According to DFT (r2SCAN), orthorhombic Al2ZnRh [Cmme] has a volume of 13.9 A^3/atom.
According to DFT (r2SCAN), tetragonal Cd2MnHf2 [I4/mmm] has a site magnetic moment (max.) of 3.54 Bohr magnetons, a spontaneous magnetization of 0.00 T, a modulus of the electron spin polarization P(E_F) of 0.00 % and an energy advantage of parallel spin alignment over the best alternative arrangement of -10 meV per magnetic atom.
According to DFT (r2SCAN), the (100) face of tetragonal VTiN [I-4m2] has a work function Φ of 3.34 eV.
According to a fit to the RPA's screening (on r²SCAN's bands), orthorhombic Nb2O5 [Pbam] has a screening parameter of 1.36 Å⁻¹.
At the DFT (r2SCAN) level, Ti3Ga2B4 [P-3m1] shows a volume of 11.4 A^3/atom.
At the DFT (r2SCAN) level, the (10-11) face of β-Nb2N shows a work function Φ of 3.38 eV.
According to r²SCAN+rVV10, the (131) face of orthorhombic PtSr2O3 [Ama2] (remark: may be polar) has a γ_surf of 1.03 J/m2.
At the DFT (r2SCAN) level, tetragonal Zr4HfC4 [I4/m] shows a surface energy of the easiest face's energetically favored termination at the upper limit of the C chemical potential of 1.73 J/m2 and a work function of the most stable termination of the lowest-energy surface in the C-rich limit of 3.48 eV.
According to DFT (r2SCAN), monoclinic NbLuYb2O6 [P21/c] has a volume of 12.7 A^3/atom.
At the DFT (r2SCAN) level, triclinic Ni5Si3 [P-1] shows a formation energy of -0.49 eV/atom.
According to DFT (r2SCAN), tetragonal In2PbSrGe8N14 [P-4] has a magnetic moment per atom of 0.00 μB per atom.
According to hybrid DFT (HSE06), monoclinic HfHgCuNaO4 [P2/m] has a formation energy of -1.85 eV/atom.
According to DFT (r2SCAN), triclinic Nb7ScNa26O32 [P1] has an energy above the lowest-energy combination of other phases of 30 meV per atom and a cohesive energy of 4.90 eV/atom.
At the DFT (r2SCAN) level, the (12-1) face of triclinic V2CuAg5O8 [P1] (remark: may be polar) shows a γ_surf of 0.72 J/m2.
According to revTPSS, breithauptite (NiSb) has a crystallographic density D_x of 8.78 g cm⁻³ and a total density of states (TDOS) at E_F of 0.53 per eV per atom. In experiments on it, the density is 8.639 g/cm³ (breithauptite, X-ray density).
According to optB86b-vdW, trigonal Sb3SeBr7 [P3m1] has a formation energy of -0.54 eV/atom.
At the the study of a defect (r²SCAN, against HSE06's band edges) level, a F_i center in cubic Sc2O3 shows a defect formation energy (DFE) with E_F at the center of the band gap, under defect-favoring growth conditions of 0.47 eV and an interstitial formation energy at mid-gap (elemental reference) of -2.67 eV.
According to G₀W₀@r²SCAN (with r²SCAN's spin-orbit coupling added), orthorhombic InZnAsTe [Pmn21] has a computed minimum direct gap minus fundamental gap from G0W0 with spin-orbit coupling of 0.00 eV.
According to DFT (r2SCAN), tetragonal W2Ta2C3 [I4/mmm] has a K_0 of 326 GPa.
At the DFT (r2SCAN) level, tetragonal NiZrSiTe [P4/nmm] shows a crystallographic density D_x of 7.14 g cm⁻³, an energy above the lowest-energy combination of other phases of 403 meV per atom, a cohesive energy of 4.83 eV/atom and a total density of states (TDOS) at E_F of 0.23 per eV per atom.
At the r²SCAN+rVV10 level, PtRuSbTe3 [P21] shows a K_0 of 114 GPa.
According to DFT (r2SCAN), cubic Al12Ba8NaSbO24 [Pm-3m] has a formation energy of -3.12 eV/atom.
According to DFT (r2SCAN), the (110) face of monoclinic ZnLi4TeO6 [C2] (remark: may be polar) has a γ_surf of 1.06 J/m2.
At the r²SCAN+rVV10 level, tetragonal La2BaSe4 [I-42d] shows a formation energy of -2.38 eV/atom.